Compound; Symmetry; System; Theory; Result; experiment
CaMgFeH6; F-43m, No. 216; +1.5% (110) biaxial strain; PBEsol; "density 2.791 g cm⁻³; mean nearest-neighbor separation 1.748 Å; shortest Ca–neighbor distance in the first coordination shell 2.336 Å; first-shell Ca bond distance (max.) 2.388 Å; εzz (z normal to the (110) plane) -0.812 %"; -
Au2In3Sb; R3m, No. 160; -; PBEsol; "density 9.948 g cm⁻³; mean nearest-neighbor separation 2.830 Å; lattice parameter a 4.649 Å; c-axis length 23.01 Å; average distance from the Sb site to its 4 nearest neighbors 2.866 Å"; -
AlB2As3; P-3m1, No. 164; -; PBE+D3(BJ); "density 4.678 g cm⁻³; mean nearest-neighbor separation 2.081 Å; lattice parameter a 3.359 Å; c-axis length 19.87 Å; average distance from the As site to its 3 nearest neighbors 2.196 Å"; -
rocksalt NaBr; -; -3.6% (001) biaxial strain; PBEsol; "density 3.463 g cm⁻³; mean nearest-neighbor separation 2.860 Å; shortest Na–neighbor distance in the first coordination shell 2.860 Å; first-shell Na bond distance (max.) 3.015 Å; εzz (z normal to the (001) plane) 1.627 %"; unstrained NaBr (NaCl structure, Fm-3m): density = 3.2 g/cm³
SnOS; P2_13, No. 198; uniaxial [110] strain of +2%; PBE; "density 5.633 g cm⁻³; mean nearest-neighbor separation 2.303 Å; shortest S–neighbor distance in the first coordination shell 2.626 Å; first-shell S bond distance (max.) 3.339 Å; average lateral strain -0.777 %"; unstrained SnOS (phase not stated): density = 5.31 g/cm³ (experimental, not X-ray)
GeBi2Se2Te2; Imm2; -; r²SCAN; "density 6.731 g cm⁻³; mean nearest-neighbor separation 2.756 Å; lattice parameter a 5.999 Å; unit cell dimension b 6.049 Å; c-axis length 12.29 Å; mean first-shell distance at the Bi site 2.988 Å"; -
ordered Rb0.5Li0.5Ge; Imm2, No. 44; -; PBEsol; "density 2.522 g cm⁻³; mean nearest-neighbor separation 2.689 Å; lattice parameter a 4.753 Å; unit cell dimension b 8.794 Å; c-axis length 7.488 Å; average distance from the Rb site to its 8 nearest neighbors 3.667 Å"; -
cubic perovskite SrTiO3; -; +1% (001) biaxial strain; LDA; "density 5.216 g cm⁻³; mean nearest-neighbor separation 2.095 Å; shortest O–neighbor distance in the first coordination shell 1.920 Å; first-shell O bond distance (max.) 1.950 Å; εzz (z normal to the (001) plane) -0.556 %"; unstrained SrTiO3 (cubic, Pm-3m): density = 5.1 g/cm³ (298 K)
NaSb2NbO6; P4mm, No. 99; -; PBE; "density 5.050 g cm⁻³; mean nearest-neighbor separation 2.065 Å; lattice parameter a 3.868 Å; mean first-shell distance at the Sb site 2.260 Å"; -
TaGe; F-43m, No. 216; -; PBEsol; "density 8.678 g cm⁻³; mean nearest-neighbor separation 2.507 Å; lattice parameter a 5.790 Å; average distance from the Ta site to its 4 nearest neighbors 2.507 Å"; -
ordered In0.25Sc0.375Al0.375N; Cm, No. 8; -; PBE; "density 4.322 g cm⁻³; mean nearest-neighbor separation 1.989 Å; lattice parameter a 22.34 Å; unit cell dimension b 3.382 Å; c-axis length 5.872 Å; β angle of the conventional unit cell 105.1 °"; -
Fe5Co2Pd2Pt; Amm2, No. 38; -; PBEsol; "density 10.69 g cm⁻³; mean nearest-neighbor separation 2.468 Å; lattice parameter a 2.720 Å; unit cell dimension b 4.186 Å; c-axis length 21.96 Å; average distance from the Pt site to its 12 nearest neighbors 2.628 Å"; -